Simulation summary

| Crystal | Space group | Method | Result |
|---|---|---|---|
| ScRbGeTe₃ | #11 | r²SCAN+rVV10 | rubidium electric field gradient (Vzz) -2.69 ×10²¹ V/m²; asymmetry parameter η of the Rb EFG tensor 0.17; Rb quadrupolar coupling constant CQ (absolute value) 8.67 MHz; highest ν_NQR(Rb) 4.36 MHz; scandium electric field gradient (Vzz) -0.72 ×10²¹ V/m²; asymmetry parameter η of the Sc EFG tensor 0.67 |
| Zn₄AgCa₅ | #123 | DFT-r2SCAN | silver electric field gradient (Vzz) -2.00 ×10²¹ V/m²; asymmetry parameter η of the Ag EFG tensor 0.00 |
| VHI₄ | #15 | r²SCAN+U+rVV10 | vanadium electric field gradient (Vzz) -8.38 ×10²¹ V/m²; asymmetry parameter η of the V EFG tensor 0.04; V quadrupolar coupling constant CQ (absolute value) 10.5 MHz; highest ν_NQR(V) 2.26 MHz; hydrogen electric field gradient (Vzz) 0.42 ×10²¹ V/m²; asymmetry parameter η of the H EFG tensor 0.03 |
| C₁₁H₁₃NO₃S | #2 | r²SCAN+rVV10 | nitrogen electric field gradient (Vzz) -9.18 ×10²¹ V/m²; asymmetry parameter η of the N EFG tensor 0.19; N quadrupolar coupling constant CQ (absolute value) 4.54 MHz; highest ν_NQR(N) 3.62 MHz; sulfur electric field gradient (Vzz) 5.81 ×10²¹ V/m²; asymmetry parameter η of the S EFG tensor 0.12 |
| Pd₃RhAs₂ | #72 | DFT-r2SCAN | rhodium electric field gradient (Vzz) 1.90 ×10²¹ V/m²; asymmetry parameter η of the Rh EFG tensor 0.22; arsenic electric field gradient (Vzz) -9.91 ×10²¹ V/m²; asymmetry parameter η of the As EFG tensor 0.21; As quadrupolar coupling constant CQ (absolute value) 74.5 MHz; highest ν_NQR(As) 37.5 MHz |
| Ga₂AgPd₂ | #127 | DFT-r2SCAN | gallium electric field gradient (Vzz) -3.87 ×10²¹ V/m²; asymmetry parameter η of the Ga EFG tensor 0.17; Ga quadrupolar coupling constant CQ (absolute value) 16.0 MHz; highest ν_NQR(Ga) 8.04 MHz |
| Sc2Zr5Al | Amm2 | DFT-r2SCAN | aluminum electric field gradient (Vzz) -0.54 ×10²¹ V/m²; asymmetry parameter η of the Al EFG tensor 0.80; Al quadrupolar coupling constant CQ (absolute value) 1.90 MHz; highest ν_NQR(Al) 0.520 MHz |
| RuVNb₆ | #139 | DFT-r2SCAN | vanadium electric field gradient (Vzz) -2.68 ×10²¹ V/m²; asymmetry parameter η of the V EFG tensor 0.04; V quadrupolar coupling constant CQ (absolute value) 3.37 MHz; highest ν_NQR(V) 0.723 MHz; ruthenium electric field gradient (Vzz) -0.74 ×10²¹ V/m²; asymmetry parameter η of the Ru EFG tensor 0.05 |
| NbCs₂SeBr₅ | #107 | r²SCAN+rVV10 | cesium electric field gradient (Vzz) -2.61 ×10²¹ V/m²; asymmetry parameter η of the Cs EFG tensor 0.18; Cs quadrupolar coupling constant CQ (absolute value) 0.216 MHz; highest ν_NQR(Cs) 0.046 MHz; niobium electric field gradient (Vzz) -9.35 ×10²¹ V/m²; asymmetry parameter η of the Nb EFG tensor 0.00 |
| YAgAs2 | I4/mmm | DFT-r2SCAN | yttrium electric field gradient (Vzz) 4.07 ×10²¹ V/m²; asymmetry parameter η of the Y EFG tensor 0.00; silver electric field gradient (Vzz) 0.49 ×10²¹ V/m²; asymmetry parameter η of the Ag EFG tensor 0.00 |
| ZnFe₇ | #139 | DFT-r2SCAN | zinc electric field gradient (Vzz) 1.03 ×10²¹ V/m²; asymmetry parameter η of the Zn EFG tensor 0.00; Zn quadrupolar coupling constant CQ (absolute value) 3.05 MHz; highest ν_NQR(Zn) 0.914 MHz |
| Sr3DyRhO6 | R-3c | DFT-r2SCAN | oxygen electric field gradient (Vzz) 8.06 ×10²¹ V/m²; asymmetry parameter η of the O EFG tensor 0.17; O quadrupolar coupling constant CQ (absolute value) 4.99 MHz; highest ν_NQR(O) 1.49 MHz |